The etch step (*Si)SiCl3 + Br(g) → *Si• + SiBrCl3(g) (Br• breaking the last Si-Si back bond; once the site has reacted with 2 Cl2) on mono-Cl-terminated Si(100)-(2×1) (one Cl bonded to each dimer atom) (cell area 1.18 nm²) was studied in RPBE//r2SCAN+rVV10 (remark: r2SCAN+rVV10 missed its lab check on barriers; a lower path may exist; includes the strain of a crowded layer; semilocal DFT tends to lower or remove radicals' barriers; without the halogen atom's spin-orbit coupling), where its transition-state energy relative to the separated reactants equals 0.59 eV. Within HISS, a Cu atom occupying a Si lattice site (Cu_Si) in disilicon dinitride oxide (Cmc21) (μ_tot(q = +1) = 4 μB, μ_tot(q = 0) = 3 μB) (remark: this method missed its lab check) is found to have a donor level (+1/0) above E_v of 1.04 eV and a donor level (+1/0) below E_c of 6.39 eV. the aqueous equilibrium [Ag(H2O)5]⁺ + C10H12N2O8⁴⁻ ⇌ [Ag(C10H12N2O8)(H2O)]³⁻ + 4 H2O (ligand, in any protonation state: ethylenediaminetetraacetate) was studied in ωB97M-V/SMD//B3LYP-D4 with no outer waters (remark: this method missed its lab check; the method's mean absolute error on like measurements is 9.3 log units; a structure keeps a stray imaginary mode), where its log K for binding at 25 °C equals 20.8 and its Δ_rG° at 25 °C equals -118.6 kJ mol⁻¹. Within HSE06 (partly with r2SCAN force constants) + T-matrix, a Na atom occupying an Al lattice site (Na_Al) in cubic aluminum monophosphide (defect charge of -2) (remark: not checked against measurements; the defect's scattering is probably a little low; a charged defect's resonance can depend on the cell's size) is found to have a minimum resonant phonon-scattering frequency, sharp or broad, from the phase shifts δ(ω) of 2.5 THz. Within r²SCAN, Sn at the coincidence-site interface formed by Mo(110) and wurtzite-type AlN(000-1) with N termination (on the highest-compression Mo site, 1 solute per 0.84 nm², 6:5 surface-cell ratio, 19.5° in-plane rotation, AlN under 1.4% and -0.6% strain) (remark: not checked against measurements; an idealized interface, with no sites tried inside the AlN) is found to have an impurity segregation energy with respect to the substitutional position in bulk Mo (negative = attractive) of 0.11 eV. The band of the skeletal bend at CH bonded to two C and Ru (mixed with the antisymmetric Ru-C stretch of CH bonded to two C and Ru; the higher in wavenumber of 2 such; one mode per cell) at the reacting site after the step Ru(chd)(CO)3 → Ru(chd)(CO)2* + CO (chd = 1,3-cyclohexadiene) on β-Si3N4(0001) with NH2 and NH coverages of 6.0 and 6.0 nm⁻² (simulation cell of 1.5 nm²) was studied in GGA-PBEsol (remark: such values missed their lab check in r2SCAN+rVV10; the product may have lower forms), where its ω_harm equals 635 cm⁻¹. Within PBE0-D3(BJ)//ωB97X-D3(BJ), the gas-phase ion-pair formation e⁻ + SnCl3(NMe2) → SnCl3⁻ + NMe2⁺ (rearranged) + e⁻ (remark: not checked against measurements) is found to have a 0 K thermochemical threshold energy of 4.22 eV. interstitial molecular H2 in amorphous InGaZnO4 was studied in r²SCAN (remark: a learned potential made the glass; not checked against measurements), where its standard deviation of the lowest single-hop H2 migration barrier over void-adjacent sites in charge state 0 equals 0.31 eV. The band of the Ru-C stretch of C bonded to O and Ru (one mode per cell) at the reacting site after the step Ni(CO)4 → Ni(CO)3* + CO* on pristine Ru(0001) (simulation cell of 1.0 nm²) was studied in r2SCAN+rVV10 (remark: not checked against measurements; the product may have lower forms), where its IR intensity per cell with the field normal to the surface equals 2.7 km/mol. Within ωB97X-D3(BJ), the protolytic elimination of HF from HfCl3F + HCl to form HfCl4 in the gas phase is found to have a distance between the Hf and F atoms of the reacting bond in the first reactant of 1.89 Å, a Mayer's bond order for the reacting hafnium-fluorine bond in the first-listed reactant of 1.05, a Hirshfeld partial charge on the Hf atom of the first reactant of 0.76 e, a length of the hydrogen–chlorine bond that reacts in the second reactant of 1.28 Å and a Mayer bond order in reactant 2 of the H–Cl bond involved in the reaction of 0.99. the conversion of gaseous MoO2Cl2 + Si2Cl6 + 6 H2 into solid MoSi2 and gaseous 8 HCl + 2 H2O was studied in optB88-vdW//rev-vdW-DF2 (remark: this method missed its lab check, putting depositions too far uphill), where its reaction energy without zero-point or thermal corrections equals 4.38 eV, its thermodynamic driving force as ΔG of reaction at 200 °C, each gas at 1 bar equals 3.19 eV, its thermodynamic driving force as ΔG of reaction at 300 °C, each gas at 1 bar equals 2.87 eV and its thermodynamic driving force as ΔG of reaction at 400 °C, each gas at 1 bar equals 2.56 eV. A N atom occupying an O lattice site (N_O) in argutite (germanium(IV) oxide) (μ_tot(q = 0) = 1 μB, μ_tot(q = -1) = 0 μB) was studied in DD-r2SCAN + one-dimensional multiphonon theory with HSE06 coupling (remark: other routes probably dominate; such values missed their lab check badly, and real capture can be far faster), where its hole capture cross section by direct multiphonon emission at room temperature for the defect in charge state -1 equals 9.7e-19 cm². A Si atom (bonded to 3 Si at 2.36 to 2.43 Å; 2.1 Å from the defect's centre; 7.5 Å into the Si from the other interface) at a Si vacancy (charge -2; 7.5 Å into the Si from the interface) in a stack of pseudomorphic Si0.75Ge0.25/Si(001) was studied in PBEsol ΔSCF on HSE06 geometries (remark: atoms' shifts narrowly missed their lab check; one small model of the interface; the frozen core made Si's shifts 12% too large in test molecules), where its Si 2p binding energy shift with respect to the same atom without the defect equals -0.80 eV, its initial-state component of the Si 2p CLS vs. the same atom in the defect-free cell equals -0.61 eV and its Si 2p chemical shift due to final-state effects, relative to the same atom in the defect-free system equals -0.19 eV. crystalline BAs (F-43m) containing 3.12 Se_As impurities per hundred As sites (1.1×10²¹ cm⁻³) (periodic dopants in the neutral charge state, lattice vectors of the r2SCAN-relaxed undoped host, spin-orbit effects omitted) was studied in TASK on r2SCAN geometries (remark: the same calculation in HSE06 missed its lab check), where its Fermi energy measured from the top of the valence band equals 1.844 eV, its electron optical effective mass equals 0.365 m_0 and its bare free-carrier plasmon energy equals 2.08 eV. Within r²SCAN, a vanadium atom occupying a Te lattice site in α-tellurium(IV) oxide (P41212) is found to have a net atomic charge of V from Bader analysis, defect charge state +1 of 2.28 e, a net atomic charge of V from Bader analysis, defect charge state 0 of 2.12 e, a net atomic charge of V from Bader analysis, defect charge state -2 of 2.15 e and a net atomic charge of V from Bader analysis, defect charge state -3 of 1.95 e. TS1 of Si(OSiH3)(OH)2-OH + H2O (Si–O scission, H3PO4-assisted, aqueous, SiO2 cluster model) (3 further explicit waters, etchant at 1 mol/L, associative path; at this point: Si-O forms and H transfer) was studied in B3LYP-D4/C-PCM, where its Si-O bond distance (bond to the leaving group) equals 1.792 Å, its imaginary-mode frequency ν_i (magnitude) equals 637 cm⁻¹, its length of the forming Si–O bond equals 2.003 Å and its angle θ between the incipient bond and the bond to the leaving group (LG) equals 175 deg. Within PBE0-D3(BJ)/SMD//B3LYP-D4, H2O2/HCl oxidation of the Si-H bond in the SiGe cluster model SiH(GeH3)2-H, in water (3 extra waters included explicitly, relative to the preassociated etchant at 1 M, single-step oxidation path) (remark: this method missed its lab check; the change with temperature is unreliable) is found to have a common logarithm of the transition-state theory (TST) rate per bond per second with 1 molar pre-associated etchant at 80 °C of -6.1. HCl-induced Ge–O bond scission in GeF3-OSi(OH)3 (a cluster representing germanium silicate) in water (1 M pre-complexed etchant, +3 explicit H2O, associative route) was studied in LC-ωPBE-D3(BJ)/SMD//B3LYP-D4 (remark: this method missed its lab check), where its effective activation Gibbs energy at 25 °C (maximum rise above the lowest preceding minimum, reactants included) equals 28.3 kJ mol⁻¹ and its common logarithm of the transition-state theory (TST) rate per bond per second with 1 molar pre-associated etchant at 25 °C equals 7.8. Within r²SCAN, a Ga atom (bonded to 4 O; 3.92 Å from the defect) at an O vacancy (charge 0; the missing O was bonded to 2 Ga and 1 Zn; nearest metals Ga at 1.4 Å, Zn at 1.8 Å, Ga at 2.0 Å, Zn at 3.1 Å and Zn at 3.2 Å) in amorphous Ga-Zn-O with Ga:Zn = 1:1 (remark: such values missed their lab check; a learned potential made the glass) is found to have a quadrupole interaction constant C_Q of the ⁷¹Ga nucleus of -13.3 MHz and a η_Q of 0.80. Zn diffusion by exchange with a vacancy in nickel disilicide (Fm-3m) (at a Si lattice site with a paired Si vacancy, rich limits bounded by the pure elements or by spontaneously forming vacancies, no competing compounds included) was studied in optB86b-vdW on r2SCAN geometries (remark: the same calculation in r2SCAN missed its lab check; an upper bound; diffusion in real samples may be far faster), where its activation energy of diffusion with equilibrium vacancies, Ni-rich equals 1.46 eV and its activation energy of diffusion with equilibrium vacancies, Si-rich equals 1.95 eV. The reaction N(g) → N(surface) on CoSi2(111) with an Si-Co-Si surface trilayer, originally bare, with an adsorbed N density of 0.9 atoms nm⁻² (cell area 1.10 nm²) was studied in r2SCAN+rVV10 (remark: not checked against measurements; a rebuilt layer, which a real surface needn't reach; r2SCAN+rVV10's magnetism here may be an artefact), where its mean differential reaction energy over the range from zero to this coverage equals -4.79 eV. Within RPBE//rev-vdW-DF2, the elementary step HCOOH* → COOH* + H* on CH2CHCH2-covered Ir(211) with 1.8 preadsorbed CH2CHCH2 per nm² (A = 1.09 nm²) (remark: not checked against measurements) is found to have a reaction energy with each species adsorbed separately of -1.00 eV. Within RPBE//rev-vdW-DF2, the reaction H2* → 2 H* on Ni-terminated δ-Ni2Si(100) (axes b < a < c) precovered with 13.4 Si per nm² (A = 1.05 nm²) (remark: the surface itself rearranges) is found to have a reverse activation barrier from the separately adsorbed products of 2.11 eV. A Hf atom (in C8H26HfN4; bonded to 4 N, and to O of the surface) of reacted Hf(NMe2)4 (turned into C8H26HfN4 (with H2 from the slab, on O)) on AlN(0001) with its top Al layer fully capped by OH and H2O in a 3:1 ratio (coverage = 1.00/nm2) was studied in r2SCAN+rVV10 (remark: the slab has an unscreened polarization field; the surface is metastable, as it has a lower form; other products may be lower), where its shortest Hf-N bond distance equals 1.99 Å, its longest Hf-N bond distance equals 2.26 Å, its r(Hf_ads–O_surf) equals 2.22 Å and its height along the surface normal, measured from the adsorbate-free slab's topmost heavy atom equals 2.3 Å.